Calculated properties

When ZrAu (Cmcm) (on the lattice of ZrRh) is calculated with hybrid DFT (HSE06), the N(E) within ~0.2 eV of E$_F$ is 0.664 states/eV per atom and the Fermi velocity averaged over the Fermi surface is 3.141 10⁵ m/s.

We ran rVV10 on TiPtS$_3$Se (P3m1) (+1.6% biaxial strain in the (0001) plane, other dimensions held) and found that its N(E) within ~0.2 eV of E$_F$ is 0.319 states/eV per atom, its ΔE vs. the undeformed cell is 5.530 meV atom⁻¹ and its average of the two in-plane principal stresses (tension taken as positive) is 2.662 GPa.

When MoNb (Fd-3m) (on the lattice of TaNb) is calculated with DFT (r2SCAN), the N(E) within ~0.2 eV of E$_F$ is 0.771 states/eV per atom.

When PtPd$_2$ (Cmcm) is calculated with DFT (r2SCAN), the N(E) within ~0.2 eV of E$_F$ is 1.836 states/eV per atom.

When TaPdS$_2$ (P-6m2) is calculated with AM05, the N(E) within ~0.2 eV of E$_F$ is 0.518 states/eV per atom and the Fermi velocity averaged over the Fermi surface is 3.513 10⁵ m/s.

When TiCu$_2$Si (P4/mmm) is calculated with DFT (r2SCAN), the N(E) within ~0.2 eV of E$_F$ is 0.574 states/eV per atom, the Fermi velocity averaged over the Fermi surface is 3.825 10⁵ m/s, the ħω_p (directional average) is 4.659 eV, the Drude ħω_p (ab-plane component) is 4.759 eV, the intraband plasma frequency ω$_p$ (E ∥ c) is 4.452 eV and the (ρλ)_avg over directions is 10.81 10⁻¹⁶ Ω m².

We ran r²SCAN+SOC on V$_2$Cu (P2$_1$/m) and found that its N(E) within ~0.2 eV of E$_F$ is 1.008 states/eV per atom.

We ran SCAN on Sc$_3$Te$_2$Se (P-3m1) (-3% uniaxial strain along [0001]) and found that its N(E) within ~0.2 eV of E$_F$ is 0.704 states/eV per atom.

We ran DFT (r2SCAN) on SnGeSi (P3m1) and found that its N(E) within ~0.2 eV of E$_F$ is 0.022 states/eV per atom.

We ran LDA (VWN) on MgAuSn (F-43m) (on the lattice of MgCuSn) and found that its N(E) within ~0.2 eV of E$_F$ is 0.317 states/eV per atom and its Fermi velocity averaged over the Fermi surface is 10.68 10⁵ m/s.

We ran DFT (PBEsol) on B$_5$N$_4$Sb (I-4m2) and found that its N(E) within ~0.2 eV of E$_F$ is 0.118 states/eV per atom.

We ran DFT (PBEsol) on BaAuGaSn$_2$ (I4mm) and found that its N(E) within ~0.2 eV of E$_F$ is 0.333 states/eV per atom, its G$_H$ is 26.70 GPa, its aggregate Young's modulus Y (VRH) is 69.92 GPa, its elastic stiffness coefficient c$_{11}$ is 82.21 GPa, its elastic stiffness coefficient c$_{12}$ is 49.60 GPa and its elastic stiffness coefficient c$_{13}$ is 49.40 GPa.

We ran DFT (PBEsol) on VCr$_7$ (I4/mmm) and found that its N(E) within ~0.2 eV of E$_F$ is 0.599 states/eV per atom, its G$_H$ is 126.0 GPa, its aggregate Young's modulus Y (VRH) is 327.5 GPa, its elastic stiffness coefficient c$_{11}$ is 429.7 GPa, its elastic stiffness coefficient c$_{12}$ is 241.0 GPa and its elastic stiffness coefficient c$_{13}$ is 147.6 GPa.

We ran DFT (r2SCAN) on AgAuSn (R-3m) and found that its N(E) within ~0.2 eV of E$_F$ is 0.295 states/eV per atom, its ħω_p (directional average) is 5.632 eV, its Drude ħω_p (ab-plane component) is 6.114 eV, its intraband plasma frequency ω$_p$ (E ∥ c) is 4.516 eV, its (ρλ)_avg over directions is 15.30 10⁻¹⁶ Ω m² and its ρλ perpendicular to the c-axis is 13.09 10⁻¹⁶ Ω m².

We ran r²SCAN+SOC on SrLaAg$_2$As$_2$ (P-3m1) (on the lattice of SrLaAg2Sb2) and found that its N(E) within ~0.2 eV of E$_F$ is 0.431 states/eV per atom.

When L12 Pt$_3$Ga is calculated with LAK, the N(E) within ~0.2 eV of E$_F$ is 0.696 states/eV per atom and the Fermi velocity averaged over the Fermi surface is 3.576 10⁵ m/s.

We ran PBEsol+SOC on MoMn$_2$Pt (P4/mmm) (remark: doubtful) and found that its N(E) within ~0.2 eV of E$_F$ is 0.838 states/eV per atom, its largest local spin magnetic moment μ$_{spin}$ is 1.215 μ_B and its magnitude of the largest atomic orbital magnetic moment is 0.011 μ_B.

When Hf2NbSe2Te4 (P3m1) is calculated with r²SCAN+D3(BJ), the N(E) within ~0.2 eV of E$_F$ is 0.372 states/eV per atom.

When RuB$_2$ (Pmmn) is calculated with TPSS, the N(E) within ~0.2 eV of E$_F$ is 0.206 states/eV per atom.

We ran rVV10 on ZrTe$_2$ (R-3m) (at 3 GPa) and found that its N(E) within ~0.2 eV of E$_F$ is 0.330 states/eV per atom and its Fermi velocity averaged over the Fermi surface is 5.387 10⁵ m/s.

We ran rVV10 on Ti$_2$CAs (R3m) and found that its N(E) within ~0.2 eV of E$_F$ is 0.661 states/eV per atom and its Fermi velocity averaged over the Fermi surface is 3.570 10⁵ m/s.

We ran PBEsol+U on Gd2BiO2 (I4/mmm) (+0.5% uniaxial strain along [001]) and found that its N(E) within ~0.2 eV of E$_F$ is 0.125 states/eV per atom, its spin polarisation in the vicinity of the Fermi level is -0.80 % and its largest local spin magnetic moment μ$_{spin}$ is 6.856 μ_B.

We ran rSCAN on NiCuSn4 (P4/mmm) (+3.6% shear strain between [110] and [001]) and found that its N(E) within ~0.2 eV of E$_F$ is 0.353 states/eV per atom.

We ran DFT (LDA) on V2Ga3 (C2/m) (on the lattice of V2Al3) and found that its N(E) within ~0.2 eV of E$_F$ is 0.449 states/eV per atom.